formula; space group; system; method; computed E_g [eV]; lab value
two-layer pseudowollastonite (monocalcium silicate); -; -1% equibiaxial strain in (001); PBEsol; 4.7; -
GaAl2As2Bi; Cm, No. 8; -; evGW0@r2SCAN; 1.2; -
YGaSe3; P3m1; -; rev-vdW-DF2; 0.2; -
RhRu2; P6_3/mmc, No. 194; -; WC; 0.0; -
NiPt2Fe; P4/mmm, No. 123; ε_[001] = -1.5%, uniaxial; HSEsol; 0.0; -
ZnBa2Te2F2; P-4m2, No. 115; +2.25% shear, axes [001] and [100]; AM05; 1.5; -
LiCrO2 (lithium chromite); P2/c, No. 13; -; HSE06; 4.5; -
AlGa2BN4; P-42m, No. 111; -; HSE06; 4.3; -
RuMn5; Cmmm, No. 65; -; vdW-DF; 0.0; -
RhPSe; P213; -; HISS; 2.3; -
SnAu2BaSe4; I222, No. 23; -; PBEsol+D3; 0.6; -
Al2InN3; P3m1, No. 156; under 1.5 GPa pressure; HSE06; 2.3; -
CoRhFeSi; F-43m, No. 216; -; PBEsol; 0.0; -
GaInO3; Cmc2_1, No. 36; -; HSE06+D3(BJ); 3.4; GaInO3 (β-Ga2O3 type, C2/m): band gap = 3.3 eV (approximate)
Al4NP3; P-4m2, No. 115; -; HSE06; 1.8; -
BiIn4; P-3m1, No. 164; ε_[1-100] = +0.8%, uniaxial; LDA; 0.0; -
CdZnSn2As4; I-4; at 3 GPa; LDA; 0.0; -
Zn2Mg3Au; Amm2, No. 38; -; HSEsol; 0.0; -
CrVO4-type indium orthophosphate; -; -; PBEsol; 2.9; band gap = 4.5 eV (orthorhombic)
CN2OS2; P2_12_12_1, No. 19; -; LAK; 2.5; -
Ca4Au4As3P; Fmm2; -; HSE06; 0.0; -
Hg2CdTe3; P3m1, No. 156; -; r2SCAN; 0.0; -
Ga6InAs5Sb2; Imm2, No. 44; -1% equibiaxial strain in (001); HSE06; 0.6; -
Ge3Sn2S5Se5; P3m1; -; HSE06+D3(BJ); 0.5; -
V2H; C2/m; -; r2SCAN; 0.0; VH0.5 (alloy): band gap = 0 eV (a metal, no gap)
half-Heusler InLiGe; -; -; LAK; 0.3; -
W5Al; P4/mmm; -; PBEsol; 0.0; -
Co2TaP2; P-3m1, No. 164; -; vdW-DF3-opt2; 0.0; -
beta-wolfram; -; under biaxial strain of +2.4% in the (110) plane, other dimensions fixed; rMS-RPBEl; 0.0; unstrained W (β, Pm-3n): band gap = 0 eV (a metal, no gap)
Zn2HgCdSe4; R3m, No. 160; -; B1WC; 0.9; -
PbZr3O8; P-43m, No. 215; -; evGW0@r2SCAN; 3.8; -
PtRb2; Fm-3m, No. 225; -; HSE06; 2.3; -